DFT results

reaction MoH2(NH3)Cp2* → MoH2Cp2* + NH3* on Mo/N-terminated β-Mo2N(001) by rev-vdW-DF2 (remark: this method missed its lab check; an adsorbate's ring lies on the surface, and has nearly left its metal; the barrier may be far too high, as the path may not begin at the reactant's lowest pose) -> forward barrier Ea,fwd, referenced to the adsorbed reactant 1.20 eV
reaction Al(CH3CH(CH2)CH3)2(Me-amd)* → Al(CH3CH(CH2)CH3)(Me-amd)* + CH3CH(CH2)CH3* on Al-terminated NiAl(100), Me-amd: N,N'-dimethylacetamidinate by RPBE//rev-vdW-DF2 (remark: the saddle is mainly another motion than the bond's breaking) -> forward barrier Ea,fwd, referenced to the adsorbed reactant 0.17 eV, transition-state energy referenced to the vapour-phase reactant -0.53 eV
the reaction Co(acac)2* → Co(CH3C(O)CHC(CH2)O)(acac)* + H* on Si-terminated CoSi2(111) precovered with 6.1 Co per nm², 1.49 nm² cell, acac: acetylacetonate by RPBE//rev-vdW-DF2 -> forward barrier Ea,fwd, referenced to the adsorbed reactant 0.83 eV, transition-state energy referenced to the vapour-phase reactant 0.49 eV, ETS(covered) − ETS(clean), both relative to the gas phase -0.55 eV
the reaction RuCl2(CO)3* → RuCl2(CO)2* + CO* on Ru(0001) precovered with 3.9 Cl per nm², 1.02 nm² cell by RPBE//rev-vdW-DF2 (remark: the layer rearranges into a higher form than its reference, and a lower one may exist; the saddle has no imaginary mode on a rigid slab) -> forward barrier Ea,fwd, referenced to the adsorbed reactant 0.33 eV
the reaction SiH2Br2* → SiHBr2* + H* on Si-terminated HfSi(210) (axes b < c < a) by rev-vdW-DF2 (remark: this method missed its lab check; it probably has a faster way to split) -> forward barrier Ea,fwd, referenced to the adsorbed reactant 0.42 eV, transition-state energy referenced to the vapour-phase reactant -1.62 eV
Ir(hfac)(CO)2* → Ir(CF3C(O)CC(CF3)O)(CO)2* + H* on Ir(111) at 7.4 Si per nm² precoverage, 1.61 nm² cell, hfac: hexafluoroacetylacetonate by r2SCAN+rVV10//rev-vdW-DF2 (remark: the same calculation in rev-vdW-DF2 missed its lab check on clean surfaces' barriers; the surface itself rearranges) -> forward barrier Ea,fwd, referenced to the adsorbed reactant 2.12 eV, transition-state energy referenced to the vapour-phase reactant -2.26 eV, ETS(covered) − ETS(clean), both relative to the gas phase 0.31 eV
the reaction SiH3CH3* → CH3* + SiH3* on Si-terminated NbSi2(10-12) precovered with 16.3 F per nm², 1.53 nm² cell by r2SCAN+rVV10//rev-vdW-DF2 (remark: the same calculation in rev-vdW-DF2 missed its lab check on clean surfaces' barriers; the surface itself rearranges; it may split as it lands; the layer has a lower arrangement that the search missed; the layer rearranges into a higher form than its reference, and a lower one may exist; may include a further rebuilding of the surface; a lower path, on which other bonds change too, may exist) -> forward barrier Ea,fwd, referenced to the adsorbed reactant 4.99 eV
cleavage of hydrogen from surface-bound CH3NH, with CH2NH and H both staying adsorbed, on Ni2Al3(10-11) terminated by aluminum by RPBE//rev-vdW-DF2 (remark: the barrier may be too low, as DFT didn't follow the whole path) -> forward barrier Ea,fwd, referenced to the adsorbed reactant 1.39 eV
reaction Rh(C2H4)(Cp)* → Rh(C2H4)* + (Cp)* on Rh(100) by r2SCAN+rVV10//rev-vdW-DF2 (remark: the same calculation in rev-vdW-DF2 missed its lab check; a bond is so stretched that an adsorbate may be little more than its pieces; a pose with a barely broken bond is lower; the barrier may be far too high, as the path may not begin at the reactant's lowest pose) -> forward barrier Ea,fwd, referenced to the adsorbed reactant 0.83 eV
the reaction AlH(CH3)2* → Al(CH3)2* + H* on Al-terminated θ-CuAl2(001) precovered with 6.8 I per nm², 1.46 nm² cell by optB88-vdW//rev-vdW-DF2 (remark: the same calculation in rev-vdW-DF2 missed its lab check on clean surfaces' barriers; the surface itself rearranges; an adsorbed state may be short-lived; the layer rearranges into a higher form than its reference, and a lower one may exist) -> forward barrier Ea,fwd, referenced to the adsorbed reactant 0.75 eV
SiH3CH3* ⟶ SiH2CH3* + H* on a 6.3 nm⁻² Cl-precovered, Si-terminated PtSi(011) surface (b < a < c), A = 1.58 nm² by optB88-vdW//rev-vdW-DF2 (remark: the same calculation in rev-vdW-DF2 missed its lab check on clean surfaces' barriers; the surface itself rearranges) -> forward barrier Ea,fwd, referenced to the adsorbed reactant 0.64 eV, reverse activation energy relative to the separately adsorbed products 0.59 eV, transition-state energy referenced to the vapour-phase reactant 0.32 eV
the reaction BH3* → BH2* + H* on Mo(110) precovered with 2.3 acac per nm², 1.75 nm² cell, acac: acetylacetonate by RPBE//rev-vdW-DF2 (remark: the layer has a lower arrangement that the search missed; the barrier may be too high, as the path starts above the reactants' lowest state) -> forward barrier Ea,fwd, referenced to the adsorbed reactant 0.45 eV
reaction cyclo[CH2CH2CHCHCH]* → CpH* + H* on Al-terminated D023-ZrAl3(110) by RPBE//rev-vdW-DF2 -> forward barrier Ea,fwd, referenced to the adsorbed reactant 1.26 eV
the reaction Ti(C2H5)CpCl2* → TiCpCl2* + C2H5* on Al-terminated γ-TiAl(110) by r2SCAN+rVV10//rev-vdW-DF2 (remark: the same calculation in rev-vdW-DF2 missed its lab check; the energy of spin polarization is rev-vdW-DF2's; the program warned about an electronic state; the slab's lower magnetic state isn't used) -> forward barrier Ea,fwd, referenced to the adsorbed reactant 0.81 eV
elementary step cyclo[C(CH2CH3)(SiCl2)CHCHCHCH]* → cyclo[C(CH2CH3)(SiCl)CHCHCHCH]* + Cl* on NiSi(010) with mixed Ni/Si termination (lattice setting b < a < c) by r2SCAN+rVV10//rev-vdW-DF2 (remark: the same calculation in rev-vdW-DF2 missed its lab check; the saddle has no imaginary mode on a rigid slab) -> forward barrier Ea,fwd, referenced to the adsorbed reactant 0.36 eV
CHCHCCHCH* → CHCHCCHC* + H* on Al/Cu-terminated η2-CuAl(001) (axes b < c < a) by r2SCAN+rVV10//rev-vdW-DF2 (remark: the same calculation in rev-vdW-DF2 missed its lab check) -> forward barrier Ea,fwd, referenced to the adsorbed reactant 2.04 eV
Al(CH3)2Cl* dissociation to Al(CH3)Cl* + CH3* on Sc-precovered Al3Sc(111) (Al/Sc termination, 10.3 Sc adatoms nm⁻²), A = 1.16 nm² by optB88-vdW//rev-vdW-DF2 (remark: the same calculation in rev-vdW-DF2 missed its lab check on clean surfaces' barriers; the surface itself rearranges; the program warned about an electronic state; an adsorbed state may be short-lived; it may split as it lands; the barrier may be too high, as the path starts above the reactants' lowest state) -> forward barrier Ea,fwd, referenced to the adsorbed reactant 0.71 eV
the reaction Hf(NH3)Br* → Hf(HBr)(NH2)* on Hf/N-terminated HfN(100) by RPBE//rev-vdW-DF2 (remark: the path's real top is probably higher; only an estimate, as no saddle converged; a reactant or product has no intact minimum) -> forward barrier Ea,fwd, referenced to the adsorbed reactant 1.76 eV
the reaction SiH3N(CH3)2* → SiH2N(CH3)2* + H* on Si-terminated IrSi(011) (axes b < a < c) precovered with 7.6 Cl per nm², 1.57 nm² cell by RPBE//rev-vdW-DF2 (remark: it may split as it lands; the layer rearranges into a higher form than its reference, and a lower one may exist; the reactant is unbound in this method, so this means little) -> forward barrier Ea,fwd, referenced to the adsorbed reactant 2.03 eV
elementary step TiCl4* → TiCl3* + Cl* on the Al termination of Al3Ti(110) at 17.9 nm⁻² Ti precoverage, A = 1.4 nm² by rev-vdW-DF2 (remark: this method missed its lab check on clean surfaces' barriers; the surface itself rearranges; the program warned about an electronic state; it may split as it lands) -> forward barrier Ea,fwd, referenced to the adsorbed reactant 0.02 eV
the reaction AlCpCl2* → AlCl2* + (Cp)* on Al/Ru-terminated RuAl(110) by r2SCAN+rVV10//rev-vdW-DF2 (remark: the same calculation in rev-vdW-DF2 missed its lab check; an adsorbate's ring lies on the surface, and has nearly left its metal; the slab's lower magnetic state isn't used) -> forward barrier Ea,fwd, referenced to the adsorbed reactant 0.51 eV
NH2N* dissociation to NHN* + H* at the (111) surface of platinum by optB88-vdW//rev-vdW-DF2 (remark: the same calculation in rev-vdW-DF2 missed its lab check) -> forward barrier Ea,fwd, referenced to the adsorbed reactant 0.85 eV
hydrogen transfer to the surface (Si3H8* → SiH3SiHSiH3* + H*) on Si-terminated C54-TiSi2(111) with an initial Br adatom density of 8.8 nm⁻², A = 1.36 nm² by optB88-vdW//rev-vdW-DF2 (remark: the same calculation in rev-vdW-DF2 missed its lab check on clean surfaces' barriers; the surface itself rearranges; the layer rearranges into a lower form than its reference; it may split as it lands; the layer has a lower arrangement that the search missed; counts from the reactant's rearranged layer; the top may be too high, as its layer is in a higher form than the reactant's; the search may have missed a lower arrangement of the layer; may include a further rebuilding of the surface; the layer is metastable) -> forward barrier Ea,fwd, referenced to the adsorbed reactant 2.13 eV
reaction Ta((CH3)3CN)(HN(CH3)2)(N(CH3)2)2(NH)* → Ta((CH3)3CN)(N(CH3)2)2(NH)* + HN(CH3)2* on N-terminated ε-TaN(10-11) by RPBE//rev-vdW-DF2 (remark: only an estimate, as no saddle converged) -> forward barrier Ea,fwd, referenced to the adsorbed reactant 0.51 eV